Computed values

Sn₂BiSb₃Te₈ (space group Pm), sheet, 1 layer / DFT-LDA (remark: doubtful) / hole conductivity effective mass (directional harmonic mean) 0.138 m_0
ordered Ta₀.₅Nb₀.₅P (space group Imm2) / DFT (PBEsol) / Hill shear modulus 119.5 GPa / modulus of elasticity (Hill average) 301.5 GPa / Poisson's ratio (Hill) 0.262